Simulation summary

At the binary-encounter-Bethe (BEB) theory on Hartree-Fock orbitals with an ωB97M-V threshold level, gaseous C3F8 (name: octafluoropropane) (remark: not checked against measurements; its ionization threshold is unsure) shows a Maxwell-averaged electron ionisation rate coefficient ⟨σv⟩ at T_e = 2 eV of 1.1e-17 m³/s, a Maxwell-averaged electron ionisation rate coefficient ⟨σv⟩ at T_e = 3 eV of 2e-16 m³/s, a Maxwell-averaged electron ionisation rate coefficient ⟨σv⟩ at T_e = 5 eV of 3e-15 m³/s and a Maxwell-averaged electron ionisation rate coefficient ⟨σv⟩ at T_e = 10 eV of 3.2e-14 m³/s. At the r²SCAN level, C on N's site next to interstitial O in beta-Si3N4 (space group P63/m) (charge +1, on the N site with 3 Si at 1.73 Å, atom: O with 1 C at 1.24 Å and 1 Si at 1.62 Å, part of the defect) shows a ground-state Bader charge of O of -1.41 e. According to r²SCAN+rVV10, Na on Cd's site in wurtzite CdSe (space group P63mc) has a QTAIM charge of the Na atom with the defect in the -1 charge state of 0.83 e. According to HSE, a gadolinium substitutional on hafnium in ordered Hf₀.₅Zr₀.₅O₂ (space group Cmmm) (with the pure elements as reservoirs) (remark: a lower state may be missing; a hybrid suits this metal reservoir poorly; the guest's 4f shell is frozen; not checked against measurements) has a ΔH_f (E_F = E_VBM + E_g/2) of 1.37 eV, an equilibrium charge state for a mid-gap Fermi level of -1 e, a defect formation energy of the +1 charge state for E_F at the valence band edge of 3.35 eV and a defect formation energy of the -1 charge state for E_F at the valence band edge of 4.03 eV. At the transition-state theory with Eckart tunneling on PW6B95-D3(BJ)//ωB97X-D3(BJ) level, the gas-phase reaction H2O + SiCl(OSiH3)3 → HCl + Si(OH)(OSiH3)3 (second reactant: a molecular model of a chloride; surface modeled: silica) (remark: not checked against measurements) shows a log10 of the bimolecular rate constant in cm³/(molecule·s) at 100 °C (high-pressure limit) of -25.1, a log10 of the bimolecular rate constant in cm³/(molecule·s) at 200 °C (high-pressure limit) of -22.9, a log10 of the bimolecular rate constant in cm³/(molecule·s) at 300 °C (high-pressure limit) of -21.4 and a log10 of the bimolecular rate constant in cm³/(molecule·s) at 400 °C (high-pressure limit) of -20.3. According to B2GP-PLYP-D3(BJ)//ωB97X-D3(BJ), the gas-phase ion-pair formation e⁻ + AlHMeCl → AlHCl⁺ + CH3⁻ + e⁻ (remark: not checked against measurements) has a reaction threshold energy from thermochemistry at 0 K of 10.91 eV. According to HSE, a scandium substitutional on niobium in B-Nb₂O₅ (remark: a charge may not be stable) has a ZPL energy for electron capture by the -1 charge state of 2.99 eV, a d_FC (electron capture, initial charge state -1) of 1.63 eV, an average phonon energy ⟨ħω⟩ for electron trapping at a defect of charge -1 of 53 meV, a lower-bound estimate of the Huang–Rhys parameter S for electron trapping in charge state -1 of 30.8, a configuration-coordinate crossing-point barrier for electron capture by the -1 charge state of 0.28 eV and a peak emission energy E_em for electron capture at charge -1 (if radiative) of 1.35 eV. According to ωB97M-V//r²SCAN+rVV10, bis(tert-butylimido)bis(dimethylamido)molybdenum adsorbed on a full inhibitor layer of bis(dimethylamino)dimethylsilane (bound by SiMe2(NMe2)2 + H* → SiC4H12N* + C2H7N; 2.1 per nm²), less one molecule per cell, on amorphous SiO₂ with 4.1 OH/nm² (1.45 nm² cell) (remark: not checked against measurements; one patch of a glass that a learned potential made; the reference layer relaxed to a lower form; the slab has a lower form) has a molecular adsorption energy (negative if bound) of -1.00 eV. According to PBEsol ΔSCF on r²SCAN+rVV10 geometries, a surface Cu atom (bonded to 9 Cu, and to Ge of the adsorbate; level with the adsorbate-free surface's top heavy atom; one of 2 alike) beside reacted GeI4 (split into GeI (on Cu) and 3 × I (on Cu)) on bare Cu(111) (coverage 1.14 per nm²) (remark: its lab check passed, but had no case like this; other products may be lower) has a Cu 2p3/2 core-level binding energy relative to E_F (calibrated against one experimental peak) of 932.98 eV and a ΔE_B(Cu 2p3/2) relative to the substrate line of 0.17 eV. According to harmonic transition-state theory on optB88-vdW//rev-vdW-DF2, the formation of Al(CH₃CH(CH₂)CH₃)F* and CH₃CH(CH₂)CH₃* from Al(CH₃CH(CH₂)CH₃)2F* on the Al-terminated (110) facet of γ-phase TiAl (remark: the same calculation in rev-vdW-DF2 missed its lab check on barriers) has a 200 °C forward rate constant, log10(k/s⁻¹) of 11.4, a 300 °C forward rate constant, log10(k/s⁻¹) of 11.6, a 400 °C forward rate constant, log10(k/s⁻¹) of 11.8, a 300 °C reverse rate constant per site at unit coverages, log10(k/s⁻¹) of 10.7 and a log10 of the fraction of gas-phase collisions with the surface that lead to reaction at 300 °C of 0.0. According to ωB97M-V//ωB97X-D3(BJ), gaseous AsHF (name: fluorohydridoarsenic) has an As 4p weight in the hole orbital created by vertical ionization of 90 %, a F 2p weight in the hole orbital created by vertical ionization of 9 % and a root-mean-square (RMS) radius of the orbital from which the electron is removed in vertical ionization of 1.5 Å. According to DFT-LDA, wurtzite Ga₀.₇₅Sc₀.₂₅N doped with 12.5% Lu on the cation sites (stress-free, one quasi-random Ga30Sc12Lu6N48 cell) (remark: not checked against measurements) has a unit-cell dimension a of 3.317 Å and a c of 5.122 Å. According to r²SCAN+rVV10, the reaction OH(surface) + HCl(g) → Cl(surface) + H2O(g) on 4H-SiC(0001) surface with one OH on every topmost Si atom, after substitution of Cl for 3.1 OH per nm² (0.98 nm² cell) (remark: this method missed its lab check on metals; on the hexagonally stacked one of this polytype's two terraces; the starting surface has a lower form) has a mean reaction energy between zero coverage and this coverage of 0.42 eV and a mean ΔE_rxn from 1.0 nm⁻² up to this coverage of 0.43 eV. According to ωB97M-V//r²SCAN+rVV10, the reaction Al(HCOO)2* + F* → Al vacancy + AlF(HCOO)2(g) at a top Al atom (originally bonded to 3 F and 3 O) on fluorinated alpha-Al₂O₃(0001), 10.2 F/nm² (in a rebuilt form of the surface, 1.37 nm² cell) (remark: not checked against measurements; the starting site has a lower form; the surface has many rebuilt forms, and lower ones may exist) has a desorption energy (E_des) of the etch product of 5.95 eV. At the PBEsol (partly with r²SCAN force constants) + T-matrix and Boltzmann transport level, F on O's site in monoclinic HfO2 (space group P21/c) (threefold O site, charge -1, no free-carrier scattering, averaged over directions) (remark: the same calculation in r2SCAN missed its lab check on dopants that give free carriers; the defect's scattering is probably a little low; the change in the bonds probably reaches beyond the atoms calculated; the host's anharmonic force constants fit less well than usual; sensitive to a small gap between the defect's levels) shows a lattice contribution to the thermal conductivity at room temperature with 1 × 10¹⁷ defects per cm³ of 13.1 W/m-K, a phonon thermal conductivity at room temperature and a defect density of 1 × 10¹⁸ cm⁻³ of 13.1 W/m-K, a κ_L at room temperature with 1 × 10¹⁹ defects/cm³ of 12.9 W/m-K, a k_ph (300 K, defect conc. 1e20 cm⁻³) of 11.1 W/m-K and a κ_L at room temperature with 1 × 10²¹ defects/cm³ of 6.29 W/m-K. At the CCSD(T) with measured sublimation enthalpies level, conversion of one Mo(C₆H₆)₂(g) with 6 HCHO(g) to Mo(s), releasing 6 C₂H₂(g), 6 CO(g) and 6 H₂(g) shows an enthalpy of reaction at 298 K of 10.76 eV.